Calculated properties

Formula & Symmetry & Case & Method & Remark & Result & measured \\
\hline
ferroelectric LiNbO$_{3}$ (11-20) surface & No. 161 & film thickness 7.8 Å & vdW-DF2 & - & calculated bandgap energy 3.0 eV & bulk LiNbO3 (R3c): band gap 4.0 eV (approximate) \\
rutile TiO2 & P42/mnm & - & PBE & - & formation energy -3.0 eV per atom & formation enthalpy -945 kJ/mol (rutile, 298 K) \\
AlBAsSb & No. 160 & neutral point defect Al$_\text{B}$, 28 atoms/cell & rSCAN & - & DOS within ~0.4 eV of E$_{F}$ 0.125 states/eV per atom & - \\
Ge2Si & C2/c & (001) surface, 16.2 Å film, hydrogen-capped & HSE06@PBE & - & valence band maximum below the vacuum level 4.8 eV & - \\
VSnS$_{3}$Se & No. 11 & - & r2SCAN+rVV10 & - & net magnetization 0.2 Bohr magnetons per atom & - \\
PtGe$_{2}$ & No. 58 & - & rSCAN & - & DOS within ~0.2 eV of E$_{F}$ 0.332 states/eV per atom & - \\
SiSn & No. 44 & - & SCAN & doubtful: it includes the strain energy of another functional's geometry & formation energy 0.3 eV per atom & - \\
Sn3SiO8 & Cmmm & neutral O vacancy (next to 3 Sn), 24-atom cell & PBE & - & average displacement of first-nearest-neighbor atoms away from the defect site -0.096 Å; largest host-atom relaxation distance 0.156 Å & - \\
FeCoPtNi & R3m & - & PBE & - & volume 13 Å³ per atom & - \\
L12 NiPt$_{3}$ & No. 221 & - & HSE06 & doubtful: the k-mesh, or the interpolation on it, may be too coarse & highest spin magnetic moment among all atomic sites 1.420 μ_B & - \\
Y$_{2}$TaNbO$_{8}$ & No. 1 & - & LDA & doubtful: it includes the strain energy of another functional's geometry & formation energy -3.7 eV per atom & - \\
YScInN$_{3}$ (010) surface & No. 44 & film thickness 4.7 Å & PBE & - & surface formation energy 0.8 J/m² & - \\
ScY$_{2}$AlN$_{4}$ & No. 111 & neutral point defect V$_\text{Sc}$, 32 atoms/cell & PBEsol & - & cell spin magnetic moment 2.926 μ_B; highest spin magnetic moment among all atomic sites 0.342 μ_B & - \\
SbOBr & No. 129 & sheet, 1 layer thick & PBE+rVV10L & - & conduction band minimum below the vacuum level 5.0 eV & - \\
PdZn (11-20) surface & No. 166 & film thickness 4.2 Å & LDA & - & DOS within ~0.2 eV of E$_{F}$ 0.414 states/eV per atom & - \\
Cd$_{3}$Hg$_{2}$STe$_{4}$ & No. 8 & - & PBE+D3 & doubtful: it includes the strain energy of another functional's geometry & E$_{mix}$ (ref. Hg$_{5}$STe$_{4}$ and Cd$_{5}$STe$_{4}$, both Imm2) 5.607 meV/atom & - \\